Calculated properties

the breaking of the Ge-H bond by aqueous OH⁻ in germanium modeled as the cluster Ge(GeH3)2F-H (microsolvated by 3 extra waters, 1 mol/L etchant, associative route) was studied in B3LYP-D4/C-PCM (remark: this method missed its lab check; rough, as its top isn't a saddle; ωB97M-V's barriers for Ge and SiGe are far above those from measured etch rates), where its free energy difference at 25 °C between the two points that fix the ωB97M-V barrier (upper minus lower) equals 106.3 kJ/mol. the aqueous oxidation of the Si-H bond of SiH(GeH3)F-H (a cluster model of SiGe) by HO2⁻ (3 further explicit waters, etchant at 1 mol/L, multistep oxidation) was studied in B3LYP-D4/C-PCM (remark: this method missed its lab check), where its free energy difference at 25 °C between the two points that fix the ωB97M-V barrier (upper minus lower) equals 54.2 kJ/mol. Within B3LYP-D4/C-PCM, Si–N bond cleavage by HF together with H3O⁺ in the silicon nitride cluster model Si(NH2)F2-NH2 in aqueous solution (associative route in 1 M pre-associated etchant with 3 extra explicit solvent waters) (remark: this method missed its lab check; ωB97M-V's Si-N barriers are far below those from measured etch rates) is found to have a free energy difference at 25 °C between the two points that fix the ωB97M-V barrier (upper minus lower) of 75.9 kJ/mol. the oxidation of the Ge–Si bond in the SiGe cluster model GeH2(SiH3)-SiH3 by HO2⁻ in water (6 extra explicit H2O, [etchant] = 1 M, multistep oxidation pathway) was studied in B3LYP-D4/C-PCM (remark: this method missed its lab check; ωB97M-V's barriers for Ge and SiGe are far above those from measured etch rates), where its free energy difference at 25 °C between the two points that fix the ωB97M-V barrier (upper minus lower) equals 57.2 kJ/mol. Within B3LYP-D4/C-PCM, the aqueous cleavage of the Ge-Si bond of GeH(GeH3)2-SiH3 (a cluster model of SiGe) by OH⁻ (3 further explicit waters, etchant at 1 mol/L, direct path with no adduct) (remark: this method missed its lab check; ωB97M-V's barriers for Ge and SiGe are far above those from measured etch rates) is found to have a free energy difference at 25 °C between the two points that fix the ωB97M-V barrier (upper minus lower) of 126.2 kJ/mol. the aqueous cleavage of the Si-O bond of Si(OSiH3)2(OH)-OSiH3 (a cluster model of SiO2) by water (helped by H2PO4⁻) (3 further explicit waters, etchant at 1 mol/L, associative path) was studied in B3LYP-D4/C-PCM (remark: this method missed its lab check), where its free energy difference at 25 °C between the two points that fix the ωB97M-V barrier (upper minus lower) equals 57.0 kJ/mol. Within B3LYP-D4/C-PCM, the aqueous oxidation of the Si-Sb bond of SiH2(OH)-SbH2 (a cluster model of antimony-doped silicon) by H2O2 (3 extra explicit H2O, [etchant] = 1 M, multistep oxidation pathway) (remark: this method missed its lab check) is found to have a free energy difference at 25 °C between the two points that fix the ωB97M-V barrier (upper minus lower) of 77.3 kJ/mol. the aqueous cleavage of the Si-O bond of SiF3-OSi(OSiH3)3 (a cluster model of SiO2) by F⁻ (3 further explicit waters, etchant at 1 mol/L, associative path) was studied in B3LYP-D4/C-PCM (remark: this method missed its lab check), where its free energy difference at 25 °C between the two points that fix the ωB97M-V barrier (upper minus lower) equals 30.4 kJ/mol. Within B3LYP-D4/C-PCM, the cleavage of the Ge–Si bond by aqueous F⁻ in the Ge(SiH3)(OH)2-SiH3 cluster model of SiGe (no further explicit waters, etchant at 1 mol/L, associative path) (remark: this method missed its lab check; with so few waters the separated reactants lie too high, so the etchant seems too reactive; ωB97M-V's barriers for Ge and SiGe are far above those from measured etch rates) is found to have a free energy difference at 25 °C between the two points that fix the ωB97M-V barrier (upper minus lower) of 85.0 kJ/mol. the aqueous cleavage of the Si-Ge bond of SiHF2-GeH3 (a cluster model of SiGe) by OH⁻ (3 further explicit waters, etchant at 1 mol/L, associative path) was studied in B3LYP-D4/C-PCM (remark: this method missed its lab check; rough, as its top isn't a saddle; ωB97M-V's barriers for Ge and SiGe are far above those from measured etch rates), where its free energy difference at 25 °C between the two points that fix the ωB97M-V barrier (upper minus lower) equals 39.0 kJ/mol. the aqueous cleavage of the Al-Sb bond of Al(OH)2(H2O)-SbH2 (a cluster model of AlSb) by HBr (3 further explicit waters, etchant at 1 mol/L, its parts already together, a path on which the metal first binds the new group) was studied in B3LYP-D4/C-PCM (remark: this method missed its lab check; the metal has fewer neighbors than in many solids, so may react far more easily than its film; the metal may hold too few waters; ωB97M-V's barriers on metals are below measured ones), where its free energy difference at 25 °C between the two points that fix the ωB97M-V barrier (upper minus lower) equals 55.5 kJ/mol. the aqueous cleavage of the Si-H bond of Si(SiH3)3-H (a cluster model of silicon) by water (helped by ethylenediamine) (microsolvated by 3 extra waters, 1 mol/L etchant, associative route) was studied in B3LYP-D4/C-PCM (remark: this method missed its lab check), where its free energy difference at 25 °C between the two points that fix the ωB97M-V barrier (upper minus lower) equals 97.6 kJ/mol.